Calculated properties

The band of the rock of CH3 bonded to C (mixed with the skeletal bend at N bonded to two C and Hf; skeletal bend at Hf bonded to two Ge and three N; the 3rd highest in wavenumber of 3 such; one mode per cell) at the reacting site after the step Hf(NEtMe)4 → Hf(NEtMe)3* + NEtMe* on bare Ge(100), with buckled dimers (p(2×2)) (1.3 nm² cell) was studied in PBEsol (remark: another conformer than in r2SCAN+rVV10; the product may have lower forms), where its harmonic wavenumber equals 389 cm^-1. Within RPBE ΔSCF on r2SCAN+rVV10 geometries, a W atom (in F5W; bonded to 5 F, and to Pt of the surface) of the adsorbed product of the step WF6 → WF5* + F* on bare (111)-oriented platinum surface (coverage 0.94 per nm²) (remark: its lab check passed, but had no case like this; the program warned about the relaxation's electronic state; its calibration, in a metal, may not carry over; the product may have lower forms; less sure for a transition metal in a compound) is found to have an EB(W 4f7/2) (EF = 0, calibrated to one experimental line) of 34.45 eV. An In atom (bonded to 6 O; 3.52 Å from the defect) at an O vacancy (charge 0; the missing O was bonded to 1 In and 2 Ga; nearest metals Ga at 1.5 Å, In at 2.1 Å, Ga at 2.1 Å, In at 3.0 Å and In at 3.5 Å) in indium gallium oxide (amorphous, 2 In per 1 Ga) was studied in LAK on r2SCAN geometries (remark: such values missed their lab check, which had only other elements; a learned potential made the glass), where its QCC C_Q for In-115 equals 173 MHz. The chlorine-fluorine pair (Cl_O–F_O) in monoclinic zirconia [P21/c] (charge -1, spin 1/2, on the O site with 3 Zr at a mean 2.09 Å and the O site with 3 Zr at a mean 2.09 Å, about C1 symmetry, nucleus: Cl with 4 Zr at 2.41 to 3.04 Å, 1 F at 2.64 Å and 3 O at 2.64 to 2.76 Å, part of the defect, 2.49 Å from the atom with the most spin) was studied in HSE06 (remark: this charge is never the stable one; the isotropic part lacks core polarization; in a test radical the isotropic part was over 25% off the all-electron value), where its ³⁵Cl isotropic hyperfine coupling constant equals -0.77 MHz and its A_aniso(³⁵Cl) (A∥ = A_iso + 2A_aniso) equals 0.53 MHz. a near-interface V_Ge at SiO2/relaxed Si0.25Ge0.75(001) (4.7 Å into the Si0.25Ge0.75 from interface 2, at a site bonded to 3 Ge + 1 Si) was studied in HSE06 (remark: one site in one model; the carrier is trapped on other atoms nearby), where its net spin magnetic moment in charge state +1 equals 1 Bohr magnetons, its shortest Ge···Ge separation across the vacancy, charge state +1 equals 3.33 Å and its max. Hirshfeld spin per atom (Ge, q = +1) equals 0.36 Bohr magnetons. OH(ad) → H(ad) + O(ad) on the Si-terminated tetragonal WSi2(112) slab pre-dosed with 14.5 O per nm² (1.24 nm² cell) was studied in rev-vdW-DF2 (remark: this method missed its lab check on clean surfaces' barriers; the layer has a lower arrangement that the search missed; the surface itself rearranges; the layer rearranges into a lower form than its reference; may include a further rebuilding of the surface), where its transition-state energy relative to that on the clean surface, both referenced to the gas phase equals 0.18 eV. Within r2SCAN molecular dynamics, the O primary knock-on atom (PKA) in hafnium oxide (monoclinic baddeleyite structure, axes a < b < c, β = 99°, bonded to 3 Hf, 192-atom cell at 0 K, kicked about 3° off [001], 69° from pointing at a bonded neighbour, on a line that passes 1.0 Å from the O atom 2.6 Å ahead, one trajectory after a recoil of 24.8 eV) (remark: may be off, as a trajectory didn't conserve energy well) is found to have a potential energy relative to the perfect crystal at 28 fs of 12.59 eV, a potential energy relative to the perfect crystal at 42.11 fs of 16.34 eV, a potential energy relative to the perfect crystal at 63.14 fs of 17.64 eV, a potential energy relative to the perfect crystal at 95 fs of 18.45 eV, a potential energy relative to the perfect crystal at 141.18 fs of 14.12 eV and a potential energy relative to the perfect crystal at 210.24 fs of 13.83 eV. Within HSE06, a Si vacancy with added H near the interface of SiO2 on Si0.75Ge0.25(001) strained to Si (3.5 Å into the Si0.75Ge0.25 from interface 1) (remark: one site in one model; a nearby site is lower; a lower state of another sort isn't counted; includes a wider rearrangement of the stack; the defect moves or rebonds away from this site; not checked against measurements) is found to have an energy gained by binding H, relative to interstitial H 8.3 Å into Si0.75Ge0.25, for EF at the Si0.75Ge0.25 valence-band edge of 2.43 eV and an energy to release H into an interstitial site 8.3 Å into Si0.75Ge0.25, Fermi level mid-gap in Si0.75Ge0.25 of 2.98 eV. Within r2SCAN molecular dynamics, one impact of a neutral 50 eV Ar atom on α-cristobalite SiO2 (101) with 4.9 Q3 silanols/nm², after 2.5 HF/nm² was added (incident along the normal, aimed at a point 0.1 Å from the highest Si atom, on a line that passes 0.65 Å from F 0.4 Å above the top and 0.10 Å from Si 1.1 Å below the top, slab at 0 K, at the moment of the greatest force on the projectile) (remark: the total energy wasn't well conserved; one trajectory, not a mean) is found to have an E_kin,proj of 27.06 eV. Within r2SCAN with a full core hole, an O atom (neighbours Zn at 1.93 Å (which has 4 O), Zn at 2.01 Å (3 O), Ga at 2.02 Å (4 O), Zn at 2.02 Å (4 O); 2.64 Å from the defect) at an O vacancy (charge 0; the missing O was bonded to 2 In, 1 Ga and 1 Zn; nearest metals In at 1.7 Å, Zn at 1.9 Å, Ga at 2.1 Å, In at 2.7 Å and Zn at 3.7 Å) in amorphous In-Ga-Zn oxide (In:Ga:Zn = 2:1:3) (remark: such values missed their lab check; a learned potential made the glass) is found to have a defect-induced shift of the same atom's O K-edge onset of -0.49 eV and an O K-edge XAS centroid shift vs. the same atom in the defect-free structure of 0.03 eV. Within RPBE on r2SCAN geometries, vacancy-assisted bismuth migration in tantalum [Im-3m] (on Ta's site, paired with a vacancy of Ta) (remark: the same calculation in r2SCAN missed its lab check on differences between solutes) is found to have an activation energy of diffusion with equilibrium vacancies of 3.39 eV and an activation energy of diffusion at a fixed vacancy concentration of 0.44 eV. An ordered monolayer of the thiol C10H5F17S (R-SH → RS* + H*, R = 1H,1H,2H,2H-perfluorodecyl, H* on a surface anion) on bare AlN(10-10) surface was studied in rev-vdW-DF2 (remark: this kind of calculation missed its lab check; at one density or more, a packing with broken molecules is lower, so the layer may not last), where its molecular areal density of lowest energy per molecule (candidates 2.16, 2.59 and 3.24) equals 2.16 molecules/nm². Within DLPNO-CCSD(T)/CBS//B3LYP-D4 plus ωB97M-V/SMD solvation, the aqueous oxidation of the Si-Si bond of SiF3-SiH3 (a cluster model of silicon) by H2O2 with HF (3 further explicit waters, etchant at 1 mol/L, its parts already together, multistep oxidation) (remark: this method missed its lab check) is found to have a Gibbs free energy of the reactant complex relative to the separated reactants at 25 °C of 32.9 kJ mol⁻¹, a free energy of activation from the separated reactants to the first transition state at 25 °C (Si–O bond formation with 2 hydrogen transfers) of 49.4 kJ mol⁻¹, a ΔG(INT) vs. separated reactants (adduct, 25 °C) of 43.9 kJ mol⁻¹, a Gibbs energy of the second transition state relative to the separated reactants (2 Si-O bonds form, Si-Si breaks, O-O breaks and H transfer, 25 °C) of 65.3 kJ/mol and a ΔGPC relative to isolated reactants (T = 25 °C) of -554.6 kJ mol⁻¹. Within rev-vdW-DF2, the surface step Ir(cyclo[CH2CHCHCHCHCH])(C5H4Me)* → Ir(C5H4Me)* + cyclo[CH2CHCHCHCHCH]* on Ir(100) (remark: this method puts whole depositions too far uphill; a bond is so stretched that an adsorbate may be little more than its pieces; an adsorbate's ring lies on the surface, and has nearly left its metal) is found to have an energy of reaction with all species adsorbed separately of -0.87 eV. A Ga atom (neighbours O at 1.88, 1.92, 1.96 and 1.97 Å; H at 1.68 Å; nearest metal Zn at 2.78 Å; 1.68 Å from the defect) at an O vacancy with one H 2.3 Å away (charge 0; as H on metal; the missing O was bonded to 3 Ga; the metals nearest to the vacant site are Ga at 1.8 Å, Ga at 2.0 Å, Ga at 2.2 Å, Ga at 3.1 Å and Zn at 3.4 Å) in amorphous Ga-Zn oxide (Ga:Zn = 5:1) was studied in r2SCAN (remark: a learned potential made the glass; this form is never the stable one in HSE06), where its Ns↑ − Ns↓ in the atom's PAW sphere equals -0.002 electrons, its p component of the local spin magnetization in the PAW sphere equals 0.003 electrons and its d spin density integrated over the atom's PAW sphere equals 0.006 electrons. Within rev-vdW-DF2 on r2SCAN+rVV10 geometries, one Mg atom on free-standing monolayer 1H-WSe2 with two neighbouring Se vacancies in the upper face (remark: not checked against measurements; assumes that the spin changes freely) is found to have a ΔE‡ for downward passage through the sheet, relative to the landing site on the upper face of 3.43 eV and an energy barrier for penetration through the sheet from below, measured from the landing site of 2.47 eV. The arsenic-arsenic pair (As_N–As_N) in hexagonal gallium nitride (net spin 0 μB at charge +2 and 1 μB at charge +1) was studied in HISS (remark: this method missed its lab check), where its (+2/+1) thermodynamic transition level above the valence band edge equals 1.41 eV and its (+2/+1) thermodynamic transition level below the conduction band edge equals 2.65 eV. the reaction of WCl4F with HF to form WCl3F2 and HCl in the gas phase was studied in PBE0-D3(BJ)//ωB97X-D3(BJ) (remark: the same calculation in ωB97M-V missed its lab check on activation energies; strong spin-orbit coupling is left out), where its activation enthalpy ΔH‡ at 298 K for the doublet pathway from isolated reactants equals -1.2 kJ mol⁻¹. Within HSE06 on r2SCAN geometries, a Ga atom (bonded to 4 O; 3.66 Å from the defect) at interstitial H (charge -1; as H on metal; nearest metals Ga at 1.5 Å, Ga at 2.5 Å, Ga at 2.7 Å, In at 2.9 Å and In at 3.2 Å) in amorphous multicomponent oxide with In, Ga and Zn cations in a mole ratio of 2:3:1 (remark: such values missed their lab check; a learned potential made the glass; usually not the lowest form at this charge) is found to have a ⁷¹Ga quadrupole coupling constant (C_Q) of -20.8 MHz. Within r2SCAN on HSE06 geometries, the zinc-vacancy pair (Zn_Ga–v_As) in zinc-blende gallium arsenide [F-43m] (charge -1, spin 1/2, about Cs symmetry, nucleus: As with 4 Ga at 2.44 to 2.49 Å, 2.49 Å from the atom with the most spin, mean of 2 alike) (remark: this charge is never the stable one) is found to have a ⁷⁵As nuclear quadrupole coupling constant of 26.0 MHz and a Voronoi atomic spin population ρ of 0.059 electrons. The reaction HfI2* + F* + HI(g) → HfI3* + HF(g) at a top Hf atom (originally bonded to 6 F) on HfOF2 (amorphous) (1.39 nm² cell) was studied in HSE06-D3(BJ)//r2SCAN+rVV10 (remark: not checked against measurements; a state may be metastable; one site of one small amorphous model), where its reaction energy ΔE for taking up the ligand equals 0.24 eV. the dissociation of adsorbed MoO2I2 into adsorbed MoO2I and I on H-precovered Mo(321) (10.8 H atoms per nm²) (1.11 nm² cell) was studied in RPBE//rev-vdW-DF2 (remark: the layer rearranges into a higher form than its reference, and a lower one may exist), where its apparent activation barrier, referenced to the gas-phase reactant equals -2.67 eV and its transition-state energy relative to that on the clean surface, both referenced to the gas phase equals 1.99 eV. Within ωB97M-V//r2SCAN+rVV10, the ligand transfer O* + PCl3 → O-PCl2* + Cl*, which hands Cl to a top Y atom (originally bonded to 5 O) on pristine bixbyite Y2O3(111) surface (1.94 nm² cell) (remark: not checked against measurements; a barrierless path may exist; a lower path may exist; the ligand ends on another atom) is found to have an energy barrier from the adsorbed state of 0.18 eV, a transition-state energy relative to the separated reactants of -0.77 eV, a backward reaction barrier of 3.01 eV and an overall barrier height, max(Ej − Ei) for state j after state i of 0.18 eV. interstitial oxygen near the interface between amorphous HfO2 and monolayer MoS2 (3.7 Å into the amorphous HfO2 from interface 2, bonded to 1 Hf + 1 O at charge +1, bonded to 3 Hf at charge -2, Fermi level at the VBM of monolayer MoS2, against O2 molecules) was studied in HSE06+D3(BJ) (remark: one site in one model; its depth differs with its charge; not checked against measurements), where its formation energy for a defect charge of +1 equals 0.91 eV and its formation energy for a defect charge of -2 equals 3.29 eV. Within PBEsol at r2SCAN's lattice, a native boron interstitial (B_i) in zinc-blende boron nitride (charge 0, C2v symmetry, local vibrational mode: the 3rd highest of 3) (remark: may lie within the host's longitudinal optical band) is found to have a harmonic wavenumber of 1328 cm^-1. An In atom (bonded to 6 O and 1 H; to 6 O without the defect; 2.23 Å from the defect) at interstitial H (charge -1; as H on metal; nearest metals In at 1.7 Å, In at 2.2 Å, In at 2.6 Å, In at 2.8 Å and In at 2.9 Å) in amorphous In2O3 was studied in LAK on r2SCAN geometries (remark: such values missed their lab check, which had only other elements; a learned potential made the glass; usually not the lowest form at this charge), where its QCC C_Q for In-115 equals 227 MHz. Within r2SCAN-D4/SMD//B3LYP-D4 with 12 explicit outer waters, the aqueous 1:1 reaction of [Ce(H2O)8]³⁺ with the H2P2O7²⁻ anion yielding [Ce(H2P2O7)(H2O)7]⁺ plus H2O (ligand, in any protonation state: pyrophosphate) (remark: the same calculation in ωB97M-V/SMD missed its lab check; the method's mean absolute error on like measurements is 2.9 log units; Ce's f orbital was held fixed, which can move it by several kJ/mol) is found to have a log K for binding at 25 °C of 3.8. An O atom (bonded to 3 In at 2.07 to 2.20 Å) in amorphous In-Zn oxide (In:Zn = 5:1) (defect-free, quenched sample 7) was studied in LAK on r2SCAN geometries (remark: such values missed their lab check; a learned potential made the glass; the sign means little, as η is near 1), where its ¹⁷O C_Q equals 3.07 MHz. Within harmonic transition-state theory on r2SCAN+rVV10//rev-vdW-DF2, the cleavage of SiH3Cl* into SiH3* and Cl* on the (100) face of Co/Si-terminated CoSi predosed with 3.2 Me-amd per square nanometre (1.56 nm² cell, Me-amd: N,N'-dimethylacetamidinate) (remark: the same calculation in rev-vdW-DF2 missed its lab check on clean surfaces' barriers; the layer has a lower arrangement that the search missed; the slab's lower magnetic state isn't used) is found to have a log10 of the probability of reaction per impinging gas molecule at 300 °C, provided the layer does not block it of -3.3. Within LDA, the tetragonal (P42/nmc) phase of HfO2 doped with Nd on 6.25% of cation sites, with 1.56% of the O sites vacant for charge compensation (clamped to the polar phase's (001) plane at 0% biaxial strain, in its own lowest orientation, one quasi-random Hf30Nd2O63 cell) (remark: the same calculation in r2SCAN+rVV10 missed its lab check; the tetragonal cell is distorted, and is tetragonal only on average) is found to have a one third of the trace of the static dielectric tensor at fixed strain of 31.5, an ε⊥ at constant strain (4-fold axis in-plane) of 32.3, a smallest principal component of the clamped static dielectric tensor of 25.3, a middle principal static relative permittivity at fixed strain of 30.0 and a maximum principal static dielectric constant, strain-clamped of 39.2. B–O bond cleavage in B(OH)2-OSi(OH)3 (a borosilicate glass cluster model) by H3PO4 in aqueous solution (4 further explicit waters, etchant at 1 mol/L, an alternative to the lowest path found, associative path) was studied in ωB97M-V/SMD//B3LYP-D4 (remark: this method missed its lab check), where its ΔG‡(25 °C, largest rise from reactants or any earlier minimum) equals 57.3 kJ mol⁻¹. gaseous Ta(NMe2)2 (name: bis(dimethylamido)tantalum) was studied in binary-encounter-Bethe (BEB) theory on G0W0 levels//ωB97X-D3(BJ) (remark: not checked against measurements), where its Maxwellian electron-impact ionization rate coefficient at Te = 2 eV equals 3.9e-15 m³/s, its Maxwellian electron-impact ionization rate coefficient at Te = 3 eV equals 1.6e-14 m³/s, its Maxwellian electron-impact ionization rate coefficient at Te = 5 eV equals 6.2e-14 m³/s and its Maxwellian electron-impact ionization rate coefficient at Te = 10 eV equals 2.3e-13 m³/s.